DFT results

Ca3UP4 [P2/c] by DFT (r2SCAN) → electrons per atom (filled shells, U 6d) 3.1, electrons per atom (filled shells, U 5f) 2.7, band centre from the valence band top (filled shells, U 5f) -0.53 eV, electrons per atom (filled shells, P 3p) 4.2, band centre from the valence band top (filled shells, P 3p) -1.13 eV
C8H6ClI [P1] by r2SCAN+rVV10 → electrons per atom (filled shells, C 2p) 3.1, electrons per atom (filled shells, H 1s) 0.7, band centre from the valence band top (filled shells, H 1s) -6.13 eV, electrons per atom (filled shells, I 5p) 5.0, band centre from the valence band top (filled shells, I 5p) -2.06 eV, electrons per atom (filled shells, Cl 3p) 5.1
ZnPt(CN)6 [Fm-3m] by DFT (r2SCAN) → electrons per atom (filled shells, Zn 3d) 10, band centre from the valence band top (filled shells, Zn 3d) -2.80 eV, electrons per atom (filled shells, Pt 5d) 8.2, band centre from the valence band top (filled shells, Pt 5d) -4.36 eV, electrons per atom (filled shells, C 2p) 2.5, band centre from the valence band top (filled shells, C 2p) -2.43 eV
Ni2Te3Se [C2/m] by r2SCAN+rVV10 → electrons per atom (filled shells, Se 4p) 4.5, band centre from the Fermi level (filled shells, Se 4p) -3.66 eV
Sc6Pt5In [Cmmm] by DFT (r2SCAN) → electrons per atom (filled shells, Sc 3d) 1.8, band centre from the Fermi level (filled shells, Sc 3d) -2.73 eV, electrons per atom (filled shells, Pt 5d) 9.0, band centre from the Fermi level (filled shells, Pt 5d) -3.71 eV, electrons per atom (filled shells, In 5s) 1.2, band centre from the Fermi level (filled shells, In 5s) -6.34 eV
Y2IrSn [P4/mmm] by DFT (r2SCAN) → electrons per atom (filled shells, Sn 5p) 2.9, band centre from the Fermi level (filled shells, Sn 5p) -2.57 eV
Cs3PuNb2O8 [P-3m1] by r2SCAN+U → electrons per atom (filled shells, Cs 5p) 5.9, band centre from the valence band top (filled shells, Cs 5p) -8.88 eV, electrons per atom (filled shells, Pu 6d) 1.2, band centre from the valence band top (filled shells, Pu 6d) -4.77 eV, electrons per atom (filled shells, Pu 5f) 5.2, band centre from the valence band top (filled shells, Pu 5f) -0.45 eV
Nb3Ag2 [I4/mmm] by DFT (r2SCAN) → electrons per atom (filled shells, Nb 4d) 4.3, band centre from the Fermi level (filled shells, Nb 4d) -1.88 eV, electrons per atom (filled shells, Ag 4d) 9.7, band centre from the Fermi level (filled shells, Ag 4d) -5.23 eV
TiCoRh4Zn2 [P4/mmm] by DFT (r2SCAN) → electrons per atom (filled shells, Zn 3d) 10, band centre from the Fermi level (filled shells, Zn 3d) -7.06 eV
Rh4Zn3As [P4/mmm] by DFT (r2SCAN) → electrons per atom (filled shells, Rh 4d) 8.6, band centre from the Fermi level (filled shells, Rh 4d) -2.72 eV, electrons per atom (filled shells, Zn 3d) 10, band centre from the Fermi level (filled shells, Zn 3d) -7.40 eV, electrons per atom (filled shells, As 4s) 1.6, band centre from the Fermi level (filled shells, As 4s) -12.88 eV
Cr3SnN [P-4m2] by DFT (r2SCAN) → electrons per atom (filled shells, N 2p) 4.3, band centre from the Fermi level (filled shells, N 2p) -5.35 eV
Sc4NiPd3 [P4/mmm] by DFT (r2SCAN) → electrons per atom (filled shells, Sc 3d) 1.8, band centre from the Fermi level (filled shells, Sc 3d) -2.38 eV, electrons per atom (filled shells, Ni 3d) 8.9, band centre from the Fermi level (filled shells, Ni 3d) -2.08 eV, electrons per atom (filled shells, Pd 4d) 9.3, band centre from the Fermi level (filled shells, Pd 4d) -3.72 eV